Computed values

| crystal | case | method | d(H–Br) for the bond formed by the reaction [angstrom] | Mayer bond order for the hydrogen–bromine bond established in the course of the reaction |
|---|---|---|---|---|
| reactant adduct in the vapor-phase protolysis step TaBr₄F + HF → TaBr₃F₂ + HBr | multiplicity = 1 | ωB97X-D3(BJ) | 2.42 | 0.06 |
| entrance-channel complex of the protolysis WBr₅(g) + CH₃CH(CH₃)OH(g) → W(CH₃CH(CH₃)O)Br₄(g) + HBr(g) | doublet state | ωB97X-D3(BJ) | 2.63 | 0.00 |